## reaction Ni(iPr-amd)2* → Ni(iPr-amd)* + iPr-amd* on Ni/Si-terminated NiSi(111) precovered with 3.9 Cl per nm², 1.54 nm² cell, iPr-amd: N,N'-diisopropylacetamidinate
harmonic transition-state theory on rev-vdW-DF2 results
remark: this method missed its lab check on clean surfaces' barriers; the saddle has no imaginary mode on a rigid slab; the layer rearranges into a higher form than its reference, and a lower one may exist; the search may have missed a lower arrangement of the layer; may be too fast, as any rise to the separated fragments isn't counted
log10 of the reactive sticking probability at 300 °C, assuming no blocking by the layer: 0.0

## Nb1 P1 (I41md), free-standing (112) slab, 0.66 nm thick,, 6 atomic layers, unlike faces with the top one Nb-terminated, with 3.4 H atoms/nm² adsorbed in an ordered layer on the top face, 300 K, current along [1-10]
PBEsol + non-self-consistent spin-orbit coupling on rescaled r²SCAN geometries results
remark: not checked against measurements
width-normalised ballistic conductance for a chemical potential shift of -0.2 eV: 1.78 G₀/nm
width-normalised ballistic conductance for a chemical potential shift of -0.1 eV: 2.19 G₀/nm
width-normalised ballistic conductance for a chemical potential shift of +0.1 eV: 3.84 G₀/nm
width-normalised ballistic conductance for a chemical potential shift of +0.2 eV: 3.86 G₀/nm

## Si(111), with one H on each top Si atom, after 7.8 exchanges per nm² of H for F, one impact of a neutral 50 eV Ar atom, incident along the normal, aimed at a point 0.1 Å from the highest Si atom, on a line that passes 0.10 Å from F 1.6 Å above the top and 0.10 Å from Si at the top, slab at 0 K, depths below the host's highest atom, negative above it
r²SCAN molecular dynamics results
remark: one trajectory, not a mean
shortest projectile–atom distance in the 44.5 fs snapshot: 3.23 Å
shortest projectile–atom distance in the 69.6 fs snapshot: 2.70 Å
shortest projectile–atom distance in the 99.3 fs snapshot: 2.46 Å
shortest projectile–atom distance in the 136.9 fs snapshot: 2.80 Å
shortest projectile–atom distance in the 206.4 fs snapshot: 3.10 Å
shortest projectile–atom distance in the 241 fs snapshot: 3.33 Å

## ScF3(100) at its sixfold site, reaction Sc* + 3 F* + 3 SiI4(g) → Sc vacancy + ScI3(g) + 3 SiFI3(g) at a top Sc atom (originally bonded to 6 F), 1.62 nm² cell
RPBE//r²SCAN+rVV10 results
remark: r2SCAN+rVV10 missed its lab check on which materials etch; includes a rearrangement of the surface; the vacancy's form may be peculiar to r2SCAN+rVV10
ΔE_rxn per atom removed (overall reaction): 3.52 eV

## reaction NiCp(NO)* → Ni(Cp)* + NO* on Al/Ni-terminated NiAl(110) precovered with 3.0 (Cp) per nm², 1.64 nm² cell
r²SCAN+rVV10//rev-vdW-DF2 results
remark: the same calculation in rev-vdW-DF2 missed its lab check on clean surfaces' barriers
forward barrier E_a,fwd, referenced to the adsorbed reactant: 0.89 eV

## reaction Al(CH3)3* → Al(CH3)2* + CH3* on Al-terminated γ-TiAl(110) precovered with 3.7 CH3CH(CH3)O per nm², 1.37 nm² cell
RPBE//rev-vdW-DF2 results
remark: an adsorbed state may be short-lived; it may split as it lands; the layer rearranges into a higher form than its reference, and a lower one may exist; the search may have missed a lower arrangement of the layer; the barrier may be far too high, as the top wasn't joined to the reactant; no saddle, as the path falls straight to the products; the reactant is unbound in this method, so this means little
energy barrier of the proposed pathway from the adsorbed reactant: 1.77 eV

## Ga1 N1, complex of a Be interstitial and substitutional Mn on the Ga site, in its lowest form at each charge
DD-r²SCAN results
remark: not checked against measurements
lowest diagonal component of the elastic dipole tensor in its principal axes, for charge state +2 and a Fermi level at the valence band edge (positive if it swells the crystal): 6.0 eV
intermediate principal component of the defect elastic dipole in charge state +2, Fermi energy at the valence-band maximum, positive for a defect that expands the host: 13.5 eV
largest principal value of the elastic dipole tensor in charge state +2 with the Fermi level at the VBM (positive for lattice expansion): 14.1 eV

## amorphous Ga2O3, Ga atom (with a share of the trapped electrons; neighbours O at 1.90, 1.90 and 1.94 Å; H at 2.13 Å; nearest metal Ga at 2.41 Å; 1.68 Å from the defect) at an O vacancy holding one H (charge -1; as H on metal; the missing O was bonded to 3 Ga; nearest metals Ga at 1.7 Å, Ga at 1.7 Å, Ga at 2.0 Å, Ga at 3.3 Å and Ga at 3.3 Å)
LAK on r²SCAN geometries results
remark: such values missed their lab check; a learned potential made the glass; metals trap two of the electrons
⁷¹Ga QCC (C_Q): -24.0 MHz
electric field gradient asymmetry parameter: 0.52

## amorphous In-Zn oxide (In:Zn = 1:3), Zn atom (bonded to 4 O; 2.13 Å from the defect) at an O vacancy (charge +2; the missing O was bonded to 1 In and 3 Zn; nearest metals Zn at 2.1 Å, Zn at 2.1 Å, In at 2.5 Å, Zn at 2.8 Å and In at 3.3 Å)
r2SCAN results
remark: such values missed their lab check; a learned potential made the glass
⁶⁷Zn NMR quadrupolar coupling parameter C_Q: -19.8 MHz
electric field gradient asymmetry parameter: 0.75

## amorphous In-Ga-Zn oxide (In:Ga:Zn = 10:1:1), O atom (bonded to 4 In at 2.25 to 2.40 Å), defect-free, quenched sample 6
LAK on r²SCAN geometries results
remark: such values missed their lab check; a learned potential made the glass
nuclear quadrupole coupling constant C_Q of ¹⁷O: -2.88 MHz

## cyclo[CH(SiI3)CHCHCHCH] on Mo/Si-terminated (110)-oriented tetragonal MoSi2
RPBE//rev-vdW-DF2 results
remark: the same calculation in rev-vdW-DF2 missed its lab check on binding energies; some starts fell apart, so it may be short-lived
Gibbs free energy change on adsorption (harmonic) at 200 °C and 10 Pa: 0.29 eV
Gibbs free energy change on adsorption (harmonic) at 300 °C and 10 Pa: 0.58 eV
Gibbs free energy change on adsorption (harmonic) at 400 °C and 10 Pa: 0.87 eV

## h-BN, complex of a H interstitial and substitutional C on the N site, at the measured lattice, charge -1, spin 1/2, about C3v symmetry, nucleus: N with 3 B at 1.44 to 1.45 Å, 5.16 Å from the atom with the most spin, mean of 3 alike
DD-PBE0 on HSE06 geometries results
remark: this charge is never the stable one
a_iso(¹⁴N): 1.08 MHz
nitrogen-14 anisotropic hyperfine parameter (A∥ − a)/2: 0.13 MHz
¹⁴N quadrupole coupling constant e²qQ/h: -0.13 MHz
Voronoi spin population of the atom: 0.004 electrons

## uncovered (110) face of tungsten, C atom (bonded to 2 F and C, and to W of the surface; one of 2 alike) of intact adsorbed hexafluorobutadiene, coverage 0.88 per nm²
PBEsol ΔSCF on r²SCAN+rVV10 geometries results
remark: its lab check passed, but had no case like this; at best metastable, as a reacted form is lower
E_B(C 1s) (E_F = 0, calibrated to one experimental line): 287.47 eV

## clean (-111)-oriented monoclinic HfO2 surface, C atom (bonded to H and 2 C, and to Hf of the surface; one of 3 alike) of intact adsorbed MgCp2, coverage 0.76 per nm²
r²SCAN on r²SCAN+rVV10 geometries results
remark: partly dissociated, with a bond stretched by over 18%
ground-state partial charge on C from Bader analysis: -0.26 e
atoms-in-molecules (AIM) charge on C with the core vacancy present and its charge counted: -1.32 e
change in adsorbate Bader electron population from the ground state to the core-hole state (overestimates electron transfer): 0.21
max–min spread in initial-state C 1s chemical shifts among like atoms: 0.26 eV

## amorphous Hf2Si2O5N2, reaction Si-O + HBr → Si-Br + H-O of one molecule with one Si-O bond, at one 1.61 Å bond picked for a low transition state, with the attacked Si bonded to 3 O and 1 N, and the leaving O to 2 Si at an angle of 176° to the bond
r²SCAN+rVV10 results
remark: barely checked against measurements; a learned potential made the glass; probably about 0.2 eV too low, to judge by coupled cluster on molecules; the search is unsure in glasses with a metal; the attacked bond doesn't fully break
transition-state energy relative to the gas-phase molecule and pristine glass: 1.15 eV

## bare AlN(10-10) surface, ordered monolayer of the thiol C6H5F9S (R-SH → RS* + H*, R = 1H,1H,2H,2H-perfluorohexyl, H* on a surface anion), 2.59 molecules per nm², 2 per cell
BEEF-vdW on rev-vdW-DF2 geometries results
remark: not checked against measurements
energy change per molecule on reaction of the gas with the uncoated surface (negative if energy is released): -3.21 eV

## amorphous In-Zn oxide (In:Zn = 1:5), Zn atom (bonded to 5 O at 1.94 to 2.49 Å), defect-free, quenched sample 3
r²SCAN with semicore states results
remark: such values missed their lab check; a learned potential made the glass
⁶⁷Zn NMR quadrupolar coupling parameter C_Q: -21.7 MHz

## Sb_Ti-doped cubic SrTiO3 (Pm-3m) at 3.7% Ti-site occupancy (6.2×10^20 cm^-3), periodic array of neutral dopants, at the undoped r2SCAN lattice, no spin-orbit coupling
LAK on r²SCAN geometries results
remark: the same calculation in HSE06 missed its lab check; forms that distort the whole host were lower
E_F − E_V: 2.702 eV
m*_opt (electrons): 0.764 m₀
unscreened free-carrier plasma energy: 1.06 eV

## Ru(0001) with one hcp-bound O atom per four top-layer Ru atoms (2×2 periodicity), Co atom (bonded to N and 3 C, and to 3 Ru of the surface) of intact adsorbed Co(CO)3(NO), coverage 0.99 per nm²
PBEsol ΔSCF on r²SCAN+rVV10 geometries results
remark: not checked against measurements; less sure for a transition metal in a compound
ΔBE(Co 2p3/2) vs. Co bonded to N and 3 C in Co(CO)3(NO)(g) (adsorbate-free surface work function added): -2.52 eV

## gaseous NbF4(OiPr), name: tetrafluoro(isopropoxo)niobium
ωB97X-D3(BJ) results
θ_max(F–Nb–O): 113 °

## gas-phase dissociative electron attachment e⁻ + NbF4(NEtMe) → NbF4⁻ + NEtMe
B2GP-PLYP-D3(BJ)//ωB97X-D3(BJ) results
remark: not checked against measurements
0 K thermochemical threshold energy: 1.65 eV

## bimolecular gas-phase exchange TaCl5 + GeH4 → TaHCl4 + GeH3Cl
CCSD(T)//ωB97X-D3(BJ) results
remark: not checked against measurements; its basis overbinds saddles with such heavy atoms, so the barrier is probably too low
enthalpic barrier at 298 K from infinitely separated reactants along the singlet reaction path: 88.0 kJ/mol

## m-ZrO2, complex of a missing O atom and substitutional Ti on the Zr site, in its lowest form at each charge
HSE06 results
remark: not checked against measurements
lowest diagonal component of the elastic dipole tensor in its principal axes, for charge state +2 and a Fermi level at the valence band edge (positive if it swells the crystal): -14.1 eV
intermediate principal component of the defect elastic dipole in charge state +2, Fermi energy at the valence-band maximum, positive for a defect that expands the host: -3.8 eV
largest principal value of the elastic dipole tensor in charge state +2 with the Fermi level at the VBM (positive for lattice expansion): -0.2 eV

## amorphous Ga-Zn mixed oxide with a molar Ga-to-Zn ratio of 2:1, Ga atom (bonded to 4 O; 3.39 Å from the defect) at interstitial H (charge -1; as a hydroxyl; nearest metals Zn at 2.3 Å, Ga at 2.5 Å, Ga at 3.1 Å, Zn at 3.4 Å and Ga at 3.4 Å)
LAK on r²SCAN geometries results
remark: such values missed their lab check; a learned potential made the glass; metals trap two of the electrons
⁷¹Ga QCC (C_Q): -16.5 MHz